Calculated properties

* cubic Ra6VO8 (Fm-3m): DFT-r2SCAN bulk modulus 71 GPa
* orthorhombic BaCoO2(010) surface (Cmcm), slab: large: DFT-r2SCAN adsorption energy of O by r2SCAN 0.56 eV